Simulation summary

crystal, symmetry, case, functional, remark, result
ordered Ge₀.₂₅Si₀.₇₅O₂, "C2, monoclinic", "B-on-Si substitution (site 1 of 2), 1 in 6", LAK, -, cell spin magnetic moment 1 μ_B; maximum spin magnetic moment on a single atom 0.256 μ_B
3C-SiC, F-43m, "Al substituting for Si, 1 in 27", HSE06, doubtful, cell spin magnetic moment 0.249 μ_B; maximum spin magnetic moment on a single atom 0.022 μ_B
ordered Ga₀.₅Al₀.₅Sb₀.₂₅P₀.₂₅As₀.₅, "Fmm2, orthorhombic", "neutral P-site vacancy, 32-atom cell", PBEsol, doubtful, cell spin magnetic moment 0.257 μ_B; maximum spin magnetic moment on a single atom 0.013 μ_B
2H-AlN, -, "neutral Al-site vacancy, 36-atom cell", r2SCAN, -, cell spin magnetic moment 3 μ_B; maximum spin magnetic moment on a single atom 0.460 μ_B
chalcopyrite AgGaSe₂, -, "Sb-on-Se substitution, 25% Sb", revTPSS, "doubtful: the moment doesn't fit the electron count, so bands are partly filled on this k-mesh", cell spin magnetic moment 0.598 μ_B; maximum spin magnetic moment on a single atom 0.125 μ_B
ordered ZnSe₀.₂₅Te₀.₇₅, "R3m, rhombohedral", "Bi-on-Te substitution (site 3 of 3), 1 in 12", PBE, "doubtful: the moment doesn't fit the electron count, so bands are partly filled on this k-mesh", cell spin magnetic moment 0.558 μ_B; maximum spin magnetic moment on a single atom 0.143 μ_B
Ga₂Al₂GeO₈, "Cm, monoclinic", "neutral Al-site vacancy (6-fold site), 26-atom cell", RPBE, -, cell spin magnetic moment 3 μ_B; maximum spin magnetic moment on a single atom 0.413 μ_B
α-Si₃N₄, -, "Se-on-N substitution (site 1 of 4), 1 in 16", AM05, -, cell spin magnetic moment 1 μ_B; maximum spin magnetic moment on a single atom 0.339 μ_B
Mg3HgO4, Cmmm, "neutral Hg vacancy, 32-atom cell", r2SCAN, -, cell spin magnetic moment 2 μ_B; maximum spin magnetic moment on a single atom 0.177 μ_B
ZnGaAlO₄, "Imma, orthorhombic", "In-on-Zn substitution, 1 in 4", AM05, doubtful, cell spin magnetic moment 0.126 μ_B; maximum spin magnetic moment on a single atom 0.036 μ_B
ordered W₀.₅Mo₀.₅Se₁.₅Te₀.₅, "P3m1, trigonal", "neutral Te on the W site, 24-atom cell", PBE, doubtful, cell spin magnetic moment 0.000 μ_B; maximum spin magnetic moment on a single atom 0.000 μ_B
InAl2BP4, P3m1, "neutral Al vacancy (site 1 of 2), 32-atom cell", revPBE, "doubtful: the moment doesn't fit the electron count, so bands are partly filled on this k-mesh", cell spin magnetic moment 0.778 μ_B; maximum spin magnetic moment on a single atom 0.069 μ_B
Si₄N₄SO, "Cm, monoclinic", "neutral N-site vacancy (site 1 of 2), 30-atom cell", PBE, doubtful, cell spin magnetic moment 0.999 μ_B
ordered Ga₀.₅Al₀.₅P, "R3m, rhombohedral", "neutral Ga-site vacancy, 28-atom cell", PBE, "doubtful: the moment doesn't fit the electron count, so bands are partly filled on this k-mesh", cell spin magnetic moment 1.672 μ_B; maximum spin magnetic moment on a single atom 0.210 μ_B
GeSb2SeTe3, -, "Cl substituting for Te (next to 3 Sb) in a sheet, 1 in 12", LDA, doubtful, cell spin magnetic moment 0.000 μ_B; maximum spin magnetic moment on a single atom 0.000 μ_B
InGa3Se4, P3m1, "Sn substituting for In (site 2 of 2), 1 in 6", PBE+D3(BJ), doubtful, cell spin magnetic moment 0.250 μ_B; maximum spin magnetic moment on a single atom 0.041 μ_B
M-YTaO₄, -, "Mg-on-Y substitution, 1 in 4", r2SCAN, -, cell spin magnetic moment 1 μ_B; maximum spin magnetic moment on a single atom 0.156 μ_B
TiVO₄, "Cmmm, orthorhombic", "neutral Ti-site vacancy, 24-atom cell", WC, -, cell spin magnetic moment 0.000 μ_B; maximum spin magnetic moment on a single atom 0.000 μ_B
wurtzite MgTe, -, "Sb-on-Te substitution, 1 in 18", PBE, -, cell spin magnetic moment 1 μ_B; maximum spin magnetic moment on a single atom 0.482 μ_B
LiMn₂InTe₄, "I4̄2m, tetragonal", "neutral In on the Mn site, 32-atom cell", PBE, "doubtful: the moment doesn't fit the electron count, so bands are partly filled on this k-mesh", cell spin magnetic moment 4.25 μ_B; maximum spin magnetic moment on a single atom 3.978 μ_B
Se₂S₇, "P1, triclinic", "As-on-Se substitution (site 2 of 2), 25% As", rSCAN, -, cell spin magnetic moment 1 μ_B; maximum spin magnetic moment on a single atom 0.268 μ_B
ordered Hf₀.₆Zr₀.₄S₀.₆Se₁.₄, "P3m1, trigonal", "Br-on-S substitution (site 3 of 3), 1 in 9", PBE0, doubtful, cell spin magnetic moment 0.500 μ_B; maximum spin magnetic moment on a single atom 0.118 μ_B
ordered W₀.₅Mo₀.₅S₁.₅Se₀.₅, "P3m1, trigonal", "Ta-on-W substitution (site 1 of 2), 1 in 6", PBEsol, doubtful, cell spin magnetic moment 0.172 μ_B; maximum spin magnetic moment on a single atom 0.050 μ_B
AuLaO₂, "P6₃/mmc, hexagonal", "Pb-on-La substitution, 1 in 8", PBEsol, "doubtful: the moment doesn't fit the electron count, so bands are partly filled on this k-mesh", cell spin magnetic moment 0.775 μ_B; maximum spin magnetic moment on a single atom 0.106 μ_B